Simulation summary

beta-HgS (F-43m), +1% uniaxial strain along [001], other dimensions held; DFT (PBEsol); lowest optical phonon frequency at Γ (imaginary shown as negative) 170.5 cm^-1
CaAg2In (Fm-3m, cubic), at 6 GPa; HSE06 hybrid DFT; lowest optical phonon frequency at Γ (imaginary shown as negative) 83.96 cm^-1
InGa5P6 (P3m1, trigonal); r2SCAN meta-GGA; lowest optical phonon frequency at Γ (imaginary shown as negative) 45.21 cm^-1
HfTaNbSi6 (P2, monoclinic); DFT (PBEsol); lowest optical phonon frequency at Γ (imaginary shown as negative) 98.70 cm^-1; λ 0.237; average distance an electron travels between collisions at room temperature 16.80 nm
Si3H12GaN (R3m, rhombohedral); rVV10 (remark: doubtful: two programs disagree under rVV10); lowest optical phonon frequency at Γ (imaginary shown as negative) -102.1 cm^-1
In3GaP2Sb2 (R3m), +1.2% biaxial strain in the (0001) plane; DFT (PBEsol); lowest optical phonon frequency at Γ (imaginary shown as negative) 30.05 cm^-1
CaRuSi2 (P4/mmm, tetragonal); DFT (PBEsol); lowest optical phonon frequency at Γ (imaginary shown as negative) 104.2 cm^-1
Ni5Pb (R32, rhombohedral); MACE-MPA-0 (machine-learned potential); lowest optical phonon frequency at Γ (imaginary shown as negative) 65.95 cm^-1
In4AlN5 (R3m, rhombohedral), -1.5% uniaxial strain along [1-100]; r2SCAN meta-GGA; lowest optical phonon frequency at Γ (imaginary shown as negative) 53.77 cm^-1
GeBiF5 (C2/c); DFT (PBEsol); lowest optical phonon frequency at Γ (imaginary shown as negative) -115.1 cm^-1; relative permittivity εr (electronic contribution, averaged over directions) 3.057; n_avg (long-wavelength limit, mean over directions) 1.748
Zr2Te (P-3m1, trigonal); HSE12s; lowest optical phonon frequency at Γ (imaginary shown as negative) 138.7 cm^-1
Al4N2PAs (P3m1, trigonal), on the lattice of Ga4N2PAs; r2SCAN meta-GGA; lowest optical phonon frequency at Γ (imaginary shown as negative) 74.63 cm^-1
Mg2TiRh4In (P4/mmm, tetragonal); PET-OMat-S (machine-learned potential); lowest optical phonon frequency at Γ (imaginary shown as negative) 112.0 cm^-1
BiTeF (P6_3mc, hexagonal); r2SCAN meta-GGA; lowest optical phonon frequency at Γ (imaginary shown as negative) 10.21 cm^-1; relative permittivity εr (electronic contribution, averaged over directions) 8.083; n_avg (long-wavelength limit, mean over directions) 2.843
SrCaI4 (P2/m, monoclinic), +2% biaxial strain in the (100) plane; SevenNet-0+D3(BJ) (machine-learned potential); lowest optical phonon frequency at Γ (imaginary shown as negative) 28.32 cm^-1
1T-VS2 (P-3m1), +2.25% shear strain between [11-20] and [0001]; r2SCAN+D3(BJ); lowest optical phonon frequency at Γ (imaginary shown as negative) 137.1 cm^-1